First-principles data

Calculations on a 3-layer-thick H-MoTe2 film stacked AbA-CaC-AbA (sites lettered from the bottom, anions in capitals, doped by two symmetric gates, carriers at 300 K, atoms held fixed) with rev-vdW-DF2 (remark: not checked against measurements) yield a fraction of carriers in layer 1 from the bottom at an electron density of 1×10¹³ cm⁻² of 0.24, a fraction of carriers in layer 2 from the bottom at an electron density of 1×10¹³ cm⁻² of 0.53, a fraction of carriers in layer 3 from the bottom at an electron density of 1×10¹³ cm⁻² of 0.24, a fraction of carriers in layer 1 from the bottom at an electron density of 3×10¹³ cm⁻² of 0.26, a fraction of carriers in layer 2 from the bottom at an electron density of 3×10¹³ cm⁻² of 0.48 and a fraction of carriers in layer 3 from the bottom at an electron density of 3×10¹³ cm⁻² of 0.26. With r2SCAN+rVV10, we obtain for a 3-layer stack of InSe in AbbA BccB AbbA stacking (sites lettered from the bottom, anions in capitals, doped by two symmetric gates, carriers at 300 K, atoms held fixed) (remark: not checked against measurements) a fraction of carriers in layer 1 from the bottom at an electron density of 1×10¹³ cm⁻² of 0.30, a fraction of carriers in layer 2 from the bottom at an electron density of 1×10¹³ cm⁻² of 0.40, a fraction of carriers in layer 3 from the bottom at an electron density of 1×10¹³ cm⁻² of 0.30, a fraction of carriers in layer 1 from the bottom at an electron density of 3×10¹³ cm⁻² of 0.32, a fraction of carriers in layer 2 from the bottom at an electron density of 3×10¹³ cm⁻² of 0.35 and a fraction of carriers in layer 3 from the bottom at an electron density of 3×10¹³ cm⁻² of 0.32.